First-principles data

At the PET-OMat-S (machine-learned potential) level, TiNb5CrWC4 [Pm] shows a B0 of 226 GPa.
According to PET-OMat-S (machine-learned potential), FeMo2Ni2 [C2/m] (remark: not the ground state) has a B0 of 218 GPa.
According to DFT (PBEsol), Fe2CoNi [P4/mmm, no. 123] has a B0 of 170 GPa.
According to MACE-MPA-0+D3(BJ) (machine-learned potential), ordered Mg0.5Cd0.5Cl2 [C2/m, no. 12] has a B0 of 25 GPa.
At the DFT (PBEsol) level, LaSc3 [Pm-3m, no. 221] shows a B0 of 46 GPa.
According to WC, GaB3P4 [P-43m, no. 215] has a B0 of 139 GPa.
At the PET-MAD-S 1.6 (machine-learned potential) level, In4Ga2As3Sb3 [Cm, no. 8] shows a B0 of 49 GPa.
According to DFT (PBEsol), Ta2Ga3 [P4/m, no. 83] has a B0 of 160 GPa.
At the SevenNet-l3i5 (machine-learned potential) level, MgCd2ZnHg2O6 [Cm, no. 8] shows a B0 of 95 GPa.
According to PET-OMat-S (machine-learned potential), RuCoCu2 [P3m1, no. 156] has a B0 of 169 GPa.
At the PET-OMAD-S+D3(BJ) (machine-learned potential) level, ordered Mg0.8Cd0.2S [I-4m2, no. 119] shows a B0 of 60 GPa.
According to PBE+D3(BJ), Hf3SnSe2S6 [C2/m, no. 12] has a B0 of 37 GPa.
According to DFT-LDA, TaNb [Pm-3m] has a B0 of 211 GPa.
At the DFT (PBE) level, Ge9Si [R3m] shows a B0 of 63 GPa.
At the PET-OMat-S (machine-learned potential) level, Th3Co3SnPb2 [Amm2, no. 38] shows a B0 of 101 GPa.
According to DFT (PBEsol), InGaSb2 [P3m1] has a B0 of 46 GPa.